Simulation summary

## clean (10-10)-oriented AlN surface, F atom (bonded to C; one of 4 alike) of intact adsorbed hexafluoroacetylacetone (enol), coverage = 1.08/nm2
HSE06 ΔSCF on r²SCAN+rVV10 geometries results
remark: not checked against measurements; at best metastable, as a reacted form is lower
core-level F 1s binding-energy shift (relative to F bonded to C in gaseous Hhfac, a weighted mean over 5 such atoms): -0.47 eV